Calculated properties

CoAgSi4 in R-3m
functional: PBEsol
ΔH_f: -0.07 eV/atom

Sn2HfGeN4 in Cm
functional: PW91
remark: doubtful: it includes the strain energy of another functional's geometry
ΔH_f: -0.29 eV/atom

ordered In0.5Ga0.5S in P6_3mc, hexagonal, atomically thin sheet, 1-layer-thick film
functional: LDA
remark: doubtful: it includes the strain energy of another functional's geometry
ΔH_f: -0.63 eV/atom

inverse perovskite Ba3PbO
functional: PW91
remark: doubtful: it includes the strain energy of another functional's geometry
ΔH_f: -1.40 eV/atom